First-principles data

[HSE06] normal near-interfacial Si-Si bond in a nitrided-SiO2-on-Si structure ((001) orientation), 1.1 Å into Si from interface 2, site bonded to 1 O and 3 Si (remark: one site in one model; shallow levels aren't counted): q for all EF within the Si band gap = 0.00 e